Calculated properties

r²SCAN and HSE06 run on LiSr2CoN2 [P42/mnm] finished: maximum polar-mode LO frequency ω_LO = 715 cm^-1